Simulation summary

Q: What does DFT-HSE06 give for TaPt6Sn (P4/mmm)?
A: The DOS near EF (about ±0.2 eV) is 0.366 states/eV per atom.

Task: estimate the DFT (LDA) result for Na5CuN2 (I4/mmm).
Answer: DOS near EF (about ±0.2 eV) 0.388 states/eV per atom

Q: What does BEEF-vdW give for Ti2Rh4Ni2B (I4/mmm)?
A: The DOS near EF (about ±0.2 eV) is 0.683 states/eV per atom.

Q: What does DFT-r2SCAN give for rhombohedral Sn₂Te₃ (R3̄m)?
A: The DOS near EF (about ±0.2 eV) is 0.341 states/eV per atom.

Q: What does vdW-DF-cx give for tetragonal RuS₄Sr₂ (I4/mmm) (at 4 GPa)?
A: The DOS near EF (about ±0.2 eV) is 0.649 states/eV per atom.

Task: estimate the SCAN result for orthorhombic CSi₂Sn (Pmm2) (remark: doubtful: the average over energy may be far from the value at the Fermi level itself, and can even change the other way).
Answer: DOS near EF (about ±0.2 eV) 0.403 states/eV per atom

Q: What does optPBE-vdW give for monoclinic MoTa (C2/m)?
A: The DOS near EF (about ±0.2 eV) is 0.642 states/eV per atom.

Task: estimate the DFT-r2SCAN result for tetragonal Cu₅SiSn (P4/mmm).
Answer: DOS near EF (about ±0.2 eV) 0.281 states/eV per atom

Task: estimate the DFT-PBEsol result for monoclinic Pd₂PtSi₄Zr (Pm).
Answer: DOS near EF (about ±0.2 eV) 0.387 states/eV per atom

Q: What does AM05 give for tetragonal MoV₇ (P4/mmm) (on the lattice of Nb7Mo)?
A: The DOS near EF (about ±0.2 eV) is 2.112 states/eV per atom.

Task: estimate the DFT-PBEsol result for orthorhombic CLu₄Te₃ (Cmmm).
Answer: DOS near EF (about ±0.2 eV) 0.340 states/eV per atom

Task: estimate the vdW-DF result for anti-ThCr2Si2-type BiLa₂O₂.
Answer: DOS near EF (about ±0.2 eV) 0.173 states/eV per atom